DFT results

rev-vdW-DF2 run on cyclo[BBB](ads) on Ru(0001) (remark: this method missed its lab check; some starts fell apart, so it may be short-lived) finished: ΔEf [BH3(g)/H2(g) reference] = -3.15 eV
RPBE run on cubic wolfram in Im-3m, fully relaxed (110)[1-10] shear deformation (remark: not checked against measurements) finished: engineering shear strain at peak shear stress = 15.8 %
optB88-vdW//rev-vdW-DF2 run on bond scission of adsorbed CH3Cl that gives CH3* and Cl* on molybdenum (321) (remark: not checked against measurements) finished: ΔE_rxn (species adsorbed separately) = -2.75 eV
transition-state theory on RPBE//r2SCAN+rVV10 run on Si(111) surface with each topmost Si atom bonded to one H atom, etch step (*Si)GeBr3 + HCl(g) → *SiH + GeBr3Cl(g) (HCl breaking the last Ge-Si back bond), A_cell = 1.15 nm² (remark: r2SCAN+rVV10 missed its lab check on barriers) finished: log₁₀ of the barrier-crossing rate (s⁻¹ per free site) from the gas phase at 25 °C and 1 Torr = -39.0, log₁₀ of the barrier-crossing rate (s⁻¹ per free site) from the gas phase at 250 °C and 1 Torr = -21.1, log₁₀ of the barrier-crossing rate (s⁻¹ per free site) from the gas phase at 600 °C and 1 Torr = -11.3
HSE06-D3(BJ)//r2SCAN+rVV10 run on OH-covered a-SiO2 with 4.1 OH nm⁻², reaction O-SiH(NMe2)2* + H2O → O-SiH(NMe2)(OH)* + HNMe2 (co-reactant's ligand exchange; following O-H* + SiH(NMe2)3 → O-SiH(NMe2)2* + HNMe2; the grafted Si is bonded to one O of the surface), in-plane supercell area 1.45 nm² (remark: r2SCAN+rVV10 missed its lab check on barriers; a higher saddle may lie on the way; one patch of a glass that a learned potential made; the by-product is still bonded) finished: ΔE‡_rev (adsorbed products) = 0.46 eV
HSE06 on r2SCAN geometries run on amorphous 2:1:1 indium-gallium-zinc oxide, O atom (bonded to 2 In and 1 Ga at 1.83 to 2.16 Å) (the lower in coupling of 2 such), sample 5, generated by quenching, no defect introduced (remark: such values missed their lab check; a learned potential made the glass) finished: C_Q(¹⁷O) = 5.31 MHz
CCSD(T)//PBE0-D3(BJ) run on gas-phase reaction P(OEt)3 + NH3 → P(NH2)(OEt)2 + EtOH (remark: not checked against measurements; the barrier from the reactants' complex may be much higher) finished: single-step enthalpy of the transition state relative to separated reactants at 298 K = 211.4 kJ mol⁻¹
LAK on r2SCAN geometries run on reduced-density amorphous InGaZnO4 (ρ = 5.53 g cm⁻³), In atom (neighbours O at 2.10, 2.11, 2.11, 2.15 and 2.23 Å; nearest metal Zn at 3.03 Å; 5.03 Å from the defect) at an O vacancy (charge +1; the missing O was bonded to 3 In and 1 Ga; nearest metals In at 1.8 Å, Ga at 2.0 Å, In at 2.5 Å, In at 2.6 Å and Zn at 3.2 Å) (remark: not checked against measurements; a learned potential made the glass; the isotropic part lacks core polarization; this form is never the stable one in HSE06) finished: isotropic part of the ¹¹⁵In hyperfine tensor = 136 MHz, ¹¹⁵In A-tensor principal value (smallest by absolute value) = 132 MHz, principal value of A(¹¹⁵In) with the second-largest magnitude = 132 MHz, largest-magnitude principal value of the ¹¹⁵In hyperfine tensor = 143 MHz
r2SCAN+rVV10 run on wurtzite AlN co-doped with Ca (16.7% of cation sites) and Zr (16.7% of cation sites), (0001) film, εxx = εyy = -3%, single SQS cell (Al32Ca8Zr8N48) finished: effective coordination number of aluminum = 3.9, average bond length of Al = 1.891 Å, effective coordination number of calcium = 4.0, average bond length of Ca = 2.257 Å, effective coordination number of zirconium = 3.9, average bond length of Zr = 2.051 Å
r²SCAN run on amorphous In-Ga-O with In:Ga = 3:1, O atom (bonded to 3 In and 1 Ga; 2.73 Å from the defect) at an O vacancy (charge +2; the missing O was bonded to 2 In and 2 Ga; nearest metals In at 2.2 Å, Ga at 2.4 Å, In at 2.5 Å, Ga at 2.6 Å and Ga at 3.4 Å) (remark: not checked against measurements; a learned potential made the glass; includes a lasting rearrangement of the glass; without the cell's charged background, about 0.2 eV higher per unit of positive charge; with the core hole its sign may differ) finished: O 1s BE shift (initial state only) vs. mean O BE of the defect-free film = 0.49 eV, initial-state ΔBE(O 1s) vs. the same atom without the defect = 0.48 eV
LAK on r2SCAN geometries run on amorphous form of Ga2O3, O atom (bonded to 3 Ga; 3.26 Å from the defect) at interstitial H (charge +1; as a hydroxyl; nearest metals Ga at 2.4 Å, Ga at 2.5 Å, Ga at 2.6 Å, Ga at 2.7 Å and Ga at 3.2 Å) (remark: such values missed their lab check; a learned potential made the glass) finished: C_Q(¹⁷O) = 6.85 MHz
r2SCAN-D4/SMD//B3LYP-D4 run on aqueous reaction Si(CH3)3(NHSi(OH)3) + H3PO4 → Si(CH3)3(NH2) + Si(OH)3(OP(O)(OH)2), 1 molar in pure water, molecules treated as undissociated, explicit solvent omitted (remark: checked against only a few measurements) finished: G(products) − G(reactants) at 25 °C = -29.9 kJ mol⁻¹
HSE06 (relaxed in HSE06) run on one absorbed water molecule (undissociated or split into a hydroxyl pair) in an amorphous oxide with cation ratio In:Ga:Zn = 4:2:3, mean over sites beside voids, Fermi level at the conduction band minimum, against water vapour (remark: a learned potential made the glass; not checked against measurements, and a related check on crystals missed; without dispersion) finished: formation energy (charge 0, as two hydroxyls) = -0.87 eV, formation energy (charge 0, as a whole molecule) = -0.30 eV
LAK run on H on O's site in a stack of amorphous HfO2 between Ti3AlC(001) electrodes, 1.8 Å from the electrode's outer plane at interface 1, at a site bonded to 1 Al + 2 Hf, 7.2×10¹³ per cm² (remark: one site in one model) finished: number of electrons transferred from the defect to the electrode (Bader) = 0.42, Bader partial charge of H = -0.81 e
r2SCAN+rVV10//rev-vdW-DF2 run on transfer of one chlorine atom from adsorbed MoO(OH)Cl to the Mo/N-terminated β-Mo2N(001) surface to leave adsorbed MoO(OH) (remark: the same calculation in rev-vdW-DF2 missed its lab check) finished: barrier height from the adsorbed reactant to the transition state = 0.21 eV
HSE run on CuAu-ordered Ga0.5Al0.5As in P-4m2, ruthenium substituting for gallium, chemically ordered alloy finished: shortest Ru–As bond length, q = -2 = 2.44 Å, off-center displacement of Ru (charge state -2) = 0.01 Å
r²SCAN run on 2H-WSe2 in P63/mmc, N on Se's site next to interstitial H, 2H polytype, at the measured lattice, charge 0, C3v symmetry, atom: the defect's N, with 1 H and 3 W as neighbours finished: largest eigenvalue of the on-site force-constant matrix (all other atoms held fixed) = 58.3 eV/Å², on-site force constant along the intermediate principal axis (all other atoms fixed) = 17.0 eV/Å², on-site force constant along the softest direction (all other atoms fixed) = 16.7 eV/Å²
r²SCAN run on TiSi2 in Fddd, C54 structure, axes b < a < c, in uniaxial strain normal to (100), lateral lattice held finished: separation of the titanium–silicon neighbours most extended by the load at 11.2% applied tensile strain = 3.157 Å, separation of the titanium–silicon neighbours most extended by the load at 12% applied tensile strain = 3.206 Å, separation of the titanium–silicon neighbours most extended by the load at 15% applied tensile strain = 3.467 Å
PBE0-D3(BJ) run on gas-phase reaction PhMe → cyclo[C(CH2)CHCHCHCHCH] + H finished: enthalpy of reaction at 298 K = 360.6 kJ mol⁻¹, ΔrS at 298 K, 1 bar = 101 J/(mol K)
optB88-vdW//rev-vdW-DF2 run on C2H4/CoAl(110) with mixed Al/Co termination (remark: the same calculation in rev-vdW-DF2 missed its lab check on binding energies) finished: harmonic free energy of adsorption at 10 Pa and 200 °C = -0.01 eV, harmonic free energy of adsorption at 10 Pa and 300 °C = 0.24 eV, harmonic free energy of adsorption at 10 Pa and 400 °C = 0.50 eV
HSE run on ZB gallium monoarsenide, interstitial tin (Sn_i) diffusion, path: the lowest for long-range travel, charge +2 (remark: a rival form or path lies close; the same calculation in r2SCAN missed its lab check) finished: minimum eigenvalue of ΔPij = Pij(saddle) − ⟨Pij(ground state)⟩, averaged over orientations, P being the elastic dipole tensor (positive for expansion) = -3.0 eV, middle eigenvalue of ΔP = P_saddle − ⟨P_ground state⟩, with ⟨ ⟩ the average over orientations (positive for lattice expansion) = -0.3 eV, largest eigenvalue of ΔPij = Pij(saddle) − ⟨Pij(ground state)⟩ averaged over orientations (positive for lattice expansion) = 2.0 eV
transition-state theory on ωB97M-V//r2SCAN+rVV10 run on amorphous Si3N4 with 4.3×10¹⁴ cm⁻² NH2 and 4.3×10¹⁴ cm⁻² NH, reaction N-H* + SiMe2(NMe2)2 → N-SiMe2(NMe2)* + HNMe2 (SiMe2(NMe2)2 = bis(dimethylamino)dimethylsilane), at a gas pressure of 10 Pa, in a 1.16 nm² simulation cell (remark: r2SCAN+rVV10 missed its lab check on sticking probabilities; its edge-sharing tetrahedra may be unusually reactive; one patch of a glass that a learned potential made; the slab has a lower form) finished: log10 of the site-normalised net rate (s⁻¹) at 150 °C, parallel reactions not considered = -11.3, log10 of the site-normalised net rate (s⁻¹) at 250 °C, parallel reactions not considered = -9.7, log10 of the site-normalised net rate (s⁻¹) at 350 °C, parallel reactions not considered = -8.6, log10 of the site-normalised net rate (s⁻¹) at 450 °C, parallel reactions not considered = -7.7
r2SCAN+rVV10//rev-vdW-DF2 run on C40 niobium disilicide (remark: not checked against measurements) finished: Gibbs free energy of formation at 200 °C (harmonic approximation) = -0.547 eV atom⁻¹, Gibbs free energy of formation at 300 °C (harmonic approximation) = -0.544 eV atom⁻¹, Gibbs free energy of formation at 400 °C (harmonic approximation) = -0.541 eV atom⁻¹
ωB97M-V//ωB97X-D3(BJ) run on gas-phase dissociative electron attachment e⁻ + SiF3(OEt) → SiF2(OEt)⁻ + F (remark: not checked against measurements) finished: minimum energy thermochemically required for the reaction at 0 K = 4.88 eV